{"compound": "reaction MoCp2(NH)* → MoCp(NH)* + (Cp)* on Mo/N-terminated β-Mo2N(001)", "method": "RPBE//rev-vdW-DF2", "remark": "this method puts whole depositions too far uphill; the program warned about an electronic state", "reaction energy with each species adsorbed separately [eV]": -1.03}
{"compound": "Hf5GaSn3", "space_group": "P63/mcm", "system": "relaxed using the r2SCAN functional", "method": "r2SCAN+SOC", "G/A (ballistic) across (0001) [×10¹⁵ S/m²]": 0.438, "G/A (ballistic) across (10-10) [×10¹⁵ S/m²]": 0.258, "G/A (ballistic) across (11-20) [×10¹⁵ S/m²]": 0.262, "G/A (ballistic) across (10-11) [×10¹⁵ S/m²]": 0.394}
{"compound": "TaN (tantalum nitride)", "space_group": "P-6m2", "system": "freestanding nanowire (growth direction [2-1-10], diameter 1.14 nm), 28 atoms per unit cell, composition Ta14N14", "method": "DFT-r2SCAN", "fraction of bulk bonds broken in the ideal cut (bond cutoff 2.67 Å) [%]": 19, "ratio of undercoordinated to total atoms Nuc/N_tot for the ideal bulk truncation [%]": 50}
{"compound": "pristine α-Al2O3(0001)", "system": "ligand transfer O* + Hhfac → O-H* + hfac*, which hands hfac to a top Al atom (originally bonded to 3 O), 1.37 nm² supercell", "method": "ωB97M-V//r2SCAN+rVV10", "remark": "not checked against measurements; a barrierless path may exist; a higher saddle may lie on the way; a lower path may exist; the saddle covers only a later part of the step; the saddle may be that of another motion", "barrier height measured from the initial state of the reaction path [eV]": 0.60, "TS energy relative to separated reactants [eV]": -2.23, "largest cumulative energy rise between any state and a later one on the reaction pathway [eV]": 0.60}
{"compound": "reaction Mo(N(CH3)2)2* + H* → Mo(N(CH3)2)* + HN(CH3)2* on Mo(321)", "method": "r2SCAN+rVV10//rev-vdW-DF2", "remark": "the same calculation in rev-vdW-DF2 missed its lab check; the saddle is only one stage's, and another may be higher; DFT didn't follow the whole path", "transition-state energy relative to the separately adsorbed reactants [eV]": 1.75}
{"compound": "Si (silicon)", "system": "defect pair of a nitrogen substitutional and hydrogen at an interstitial site (N_Si–H_i), 0 charge state, C_3v configuration", "method": "RPBE at r2SCAN's lattice", "H-Si bond distance at the defect in the 64-site cell with one k-point [Å]": 1.482, "⟨d(N–Si)⟩ (defect N, 3 neighbors, 64-site cell, 1 k-point) [Å]": 1.854}
{"compound": "freestanding ZnO thin film with (10-10) orientation and 6 cation layers derived from the wurtzite structure (P63mc)", "system": "nothing adsorbed on either face", "method": "r2SCAN+rVV10", "remark": "not checked against measurements", "cation interlayer distance d_1,2, counted from the surface and averaged over the two sides of the slab [Å]": 2.703, "cation interlayer distance d_2,3, counted from the surface and averaged over the two sides of the slab [Å]": 2.784, "cation interlayer distance d_3,4, counted from the surface and averaged over the two sides of the slab [Å]": 2.792}
{"compound": "SiC", "space_group": "F-43m", "system": "inclusion of four hexagonally stacked layers on (111), both faces together", "method": "PBEsol on r2SCAN geometries", "remark": "not checked against measurements", "planar fault energy [mJ/m²]": 18.7}
{"compound": "Ge–H bond cleavage in GeF3-H by HF2⁻ in aqueous solution", "system": "associative pathway, 3 additional explicit waters, etchant concentration 1 mol/L", "method": "ωB97M-V/SMD//B3LYP-D4", "remark": "this method missed its lab check; no saddle was found, so a constrained structure stands in for it; in ωB97M-V/SMD it lies below a neighboring minimum, so is no barrier from that side", "ΔG_TS1 relative to the sum of the isolated reactants (Ge–F bond making, T = 25 °C) [kJ/mol]": 32.0}
{"compound": "gas-phase reaction Al(N(CH3)2)2(iPr-amd) → Al(CH3CH(CH3)NC(CH3)NCHCH3)(N(CH3)2)2 + CH3", "system": "iPr-amd: N,N'-diisopropylacetamidinate", "method": "a collision-limit estimate on ωB97M(2)//PBE0-D3(BJ) with Lindemann falloff", "remark": "not checked against measurements", "upper bound on the rate constant as log10(k/s⁻¹), 300 °C, 100 Pa N2": -10.8}
{"compound": "gas-phase reaction GaMe2(NHEt) → GaHMe2 + HN=CHMe", "method": "ωB97M-V//PBE0-D3(BJ)", "remark": "not checked against measurements", "single-step enthalpy barrier at 298 K [kJ/mol]": 148.2, "ΔG‡ (298 K, 1 bar), one step [kJ/mol]": 153, "ΔG‡ (500 K, 1 bar), one step [kJ/mol]": 155, "ΔG‡ (700 K, 1 bar), one step [kJ/mol]": 156}
{"compound": "silanol-terminated SiO2(101) in the α-cristobalite structure, αOH = 4.9 OH/nm² (single silanols only)", "system": "reaction O-SiMe2(NMe2)* + O3 → O-SiMe2(NMeCH2-OOOH)* (oxidant's insertion; following O-H* + SiMe2(NMe2)2 → O-SiMe2(NMe2)* + HNMe2; the grafted Si is bonded to one O of the surface), 1.63 nm² supercell", "method": "rev-vdW-DF2//r2SCAN+rVV10", "remark": "not checked against measurements", "energy change on going from the separated reactants to the product [eV]": -1.82, "E(product, best site found) − E(separated reactants) [eV]": -2.21}
{"compound": "GaN (gallium nitride)", "system": "defect pair of a phosphorus atom occupying a nitrogen lattice site and hydrogen at an interstitial site (P_N–H_i), defect charge of -1", "method": "DFT-r2SCAN", "remark": "such values missed their lab check, which had only other elements", "initial-state Ga 2p core-level binding energy shift relative to the pristine crystal for an atom 0.3 Å from the defect center [eV]": -0.80, "gallium 2p initial-state chemical shift in binding energy, referenced to the perfect lattice and averaged over the 2 atoms in the lower-valued of 2 distinct sets lying 3.1 Å from the centre of the defect [eV]": -0.59, "Ga 2p BE shift vs. defect-free bulk in the initial-state approximation (single atom 3.1 Å from the defect centre, higher-valued of 2 environments at this distance) [eV]": -0.34, "initial-state contribution to the Ga 2p XPS binding-energy shift from the pristine crystal, averaged over 2 atoms 3.4 Å from the defect centre [eV]": -0.23, "initial-state Ga 2p core-level binding energy shift relative to the pristine crystal for an atom 3.5 Å from the defect center [eV]": -0.24, "initial-state Ga 2p core-level binding energy shift relative to the pristine crystal for an atom 4.4 Å from the defect center [eV]": -0.27}
{"compound": "reaction AlH3(N(CH3)3)* → AlH3* + N(CH3)3* on Al/Ni-terminated NiAl(110) precovered with 22.4 Ni per nm²", "system": "supercell area of 0.94 nm²", "method": "rev-vdW-DF2", "remark": "this method missed its lab check on clean surfaces' barriers; a bond is so stretched that an adsorbate may be little more than its pieces; an adsorbed state may be short-lived; it may split as it lands; the barrier may be far too high, as the path may not begin at the reactant's lowest pose; only an estimate, as no saddle converged", "ETS − EIS, with the adsorbed reactant as initial state [eV]": 1.02}
{"compound": "W (tungsten)", "space_group": "Im-3m", "system": "C on an interstitial site at the 90° (edge) 1/2⟨111⟩ dislocation, 1/2⟨111⟩(110) slip system, dislocation line along ⟨112⟩, one defect every 7.7 Å along the dislocation", "method": "DFT-PBEsol", "remark": "the same calculation in r2SCAN missed its lab check", "Eb to the dislocation, positive if attractive [eV]": 2.06}
{"compound": "wurtzite-type AlN with zinc substituted on 4.17% and tantalum on 2.08% of the cation sites", "system": "σ = 0, single SQS configuration, Al45Zn2TaN48", "method": "DFT-r2SCAN", "remark": "the same calculation in r2SCAN+rVV10 missed its lab check", "thickness-mode electromechanical coupling coefficient kt² [%]": 6.7}
{"compound": "the gas-phase reaction Al(tBu)3 + NH3 → Al(tBu)2(NH2) + isobutane", "method": "r2SCAN-D4//PBE0-D3(BJ)", "remark": "not checked against measurements", "ΔH_rxn at 298 K [kJ/mol]": -135.1}
{"compound": "low-density amorphous structure of InGaZnO4 at 4.75 grams per cubic centimetre", "system": "O atom (bonded to 3 In; 3.12 Å from the defect) at an O vacancy holding two H (charge 0; as two H on metals; the missing O was bonded to 2 In, 1 Ga and 1 Zn; nearest metals Zn at 2.0 Å, Ga at 2.4 Å, In at 2.5 Å, In at 2.5 Å and Ga at 3.3 Å)", "method": "HSE06 on r2SCAN geometries", "remark": "such values missed their lab check; a learned potential made the glass", "¹⁷O quadrupolar coupling constant C_Q [MHz]": 5.37}
{"compound": "antiperovskite Sc3PbB", "system": "relaxed using the r2SCAN functional", "method": "DFT-HSE06", "average Fermi velocity [×10⁵ m/s]": 2.91}
{"compound": "elementary step RuH2* + H* → RuH* + H2* on Ru(0001)", "method": "r2SCAN+rVV10//rev-vdW-DF2", "remark": "this method puts whole depositions too far uphill", "reaction energy with each species adsorbed separately [eV]": 0.62}
{"compound": "Sc4Ru7Ge6", "space_group": "Im-3m", "system": "relaxed using the r2SCAN functional", "method": "LAK", "average Fermi velocity [×10⁵ m/s]": 2.58}
{"compound": "As-substituted 4H-SiC (P63mc, 6.25% of C atoms replaced, dopant density 3.0×10²¹ cm⁻³)", "system": "uncharged dopants in a regular array, each on a hexagonal site next to 4 silicon atoms, r2SCAN lattice as before doping, 3m symmetry at the dopant, SOC ignored", "method": "HSE06 on r2SCAN geometries", "remark": "not checked against measurements; another form is close in energy, and other methods may prefer it; its carriers are neither clearly free nor bound; the valence band edge is ill-defined", "theoretical mean energy of the second-lowest impurity band in the gap (above the valence band edge) [eV]": 2.58, "theoretical bottom of the second-lowest impurity band in the gap (above the valence band edge) [eV]": 1.42, "theoretical top of the second-lowest impurity band in the gap (above the valence band edge) [eV]": 3.24, "filling of the second-lowest impurity band in the gap [%]": 50, "share on As of the second-lowest impurity band in the gap [%]": 9, "share on As's neighbors of the second-lowest impurity band in the gap [%]": 34}
{"compound": "Ba-doped SrTiO3 perovskite (3 Ba replacing Sr per 4 f.u.)", "system": "lowest arrangement found, (001) film at -3% biaxial strain, space group P4mm, pseudocubic axes a ≤ b", "method": "DFT-PBEsol", "remark": "the same calculation in PBEsol on the r2SCAN+rVV10 structure missed its lab check; for one orientation of the dopants", "ε∞ along a": 6.18, "ε∞ (E ∥ b)": 6.18, "optical dielectric constant along the c axis": 5.25}
{"compound": "the gas-phase dissociation MgCl(NCO)⁺ → MgCl⁺ + NCO", "method": "ωB97M-V//ωB97X-D3(BJ)", "remark": "not checked against measurements", "dissociation energy D_0 [eV]": 1.85}
{"compound": "one Ta atom adsorbed on free-standing monolayer h-BN with a six-atom (one-ring) hole whose 6 rim atoms are each capped by one H", "system": "as adsorbed", "method": "r2SCAN+rVV10", "Bader charge of Ta [e]": 0.65, "Hirshfeld-partitioned spin magnetization on Ta [μB]": 2.58, "total spin moment of the cell [μB]": 3, "distance of closest approach between Ta and H atoms [Å]": 1.88, "distance of closest approach between Ta and B atoms [Å]": 2.19, "distance of closest approach between Ta and N atoms [Å]": 2.29}
{"compound": "Ge(100)-2×1 saturated with one OH and one H per dimer (OH groups aligned on one side of the row)", "system": "band of the bend of GeH bonded to three Ge (2 modes per cell) at the reacting site before the step O-H* + MoO2Cl2 → O-MoO2Cl* + HCl, 1.3 nm² surface cell", "method": "rev-vdW-DF2", "remark": "not checked against measurements", "out-of-plane IR intensity per cell [km/mol]": 0.4}
{"compound": "4H-silver", "method": "DFT-r2SCAN", "remark": "not checked against measurements", "G/A (ballistic) across (0001) [×10¹⁵ S/m²]": 0.851, "G/A (ballistic) across (10-10) [×10¹⁵ S/m²]": 0.856, "G/A (ballistic) across (11-20) [×10¹⁵ S/m²]": 0.911, "G/A (ballistic) across (10-11) [×10¹⁵ S/m²]": 0.859, "orientation-averaged ballistic conductance per unit area [×10¹⁵ S/m²]": 0.872}
{"compound": "tetragonal barium titanate", "space_group": "P4mm", "system": "phosphorus at an interstitial site (P_i)", "method": "r2SCAN with HSE06 band edges", "remark": "the perfect host is probably unstable at 0 K; a lower state may be missing; a charge may not be stable; the host's gap is unsure", "transition level (3+/−) above Ev [eV]": 3.27, "transition level (3+/−) below Ec [eV]": 0.04}
{"compound": "β-Si3N4(0001) with 6.0 NH2 and 6.0 NH per nm²", "system": "etch step (*N)2(*NH)SiBr + H2O(g) → (*N)2SiBr(OH)···*NH2 (H2O adding across the Si-N back bond (to *NH)), 1.50 nm² cell", "method": "HSE06-D3(BJ)//r2SCAN+rVV10 with a ωB97M-V cluster correction", "remark": "r2SCAN+rVV10 missed its lab check on barriers; a lower path may exist; other bonds change too; the product isn't quite the equation's", "reverse barrier height [eV]": 2.79}
{"compound": "clean Si(001)-2×1, with one As atom in the nearest like top site that isn't bonded to the site", "system": "reaction GeH4(g) → GeH3* + H* (dissociative adsorption) at the two atoms of one dimer (bare Si and bare Si), 2.36 nm² cell", "method": "HSE06-D3(BJ)//r2SCAN+rVV10", "remark": "not checked against measurements", "precursor-state adsorption energy before reaction (negative = bound) [eV]": -0.49, "energy change on going from the separated reactants to the product [eV]": -2.53}
{"compound": "V_O–2H complex near the a-Al2O3/bixbyite In2O3(001) interface", "system": "at a depth of 4.7 Å from interface 1 in bixbyite In2O3", "method": "DFT-HSE06", "remark": "one site in one model; the passivant doesn't stay bonded at the defect; this method missed its lab check", "(+4/+2) charge-transition level measured from the valence-band top of bixbyite In2O3 [eV]": 2.07}
{"compound": "H at the coincidence interface of Mo(001) with TiN(001)", "system": "one solute atom per 0.79 nm², matched at 8:9 surface cells, rotated by 45°, TiN strained by -0.7% and -0.7%", "method": "DFT-r2SCAN", "remark": "this method missed its lab check; an idealized interface, with no sites tried inside the TiN", "effect of solute on work of separation, per solute atom, Rice-Wang (positive = cohesion-enhancing, negative = embrittling), TiN-side fracture surface carrying the solute [eV]": 0.32, "segregation-induced change in W_sep per unit area (solute staying on the TiN fracture surface) [J/m²]": 0.06}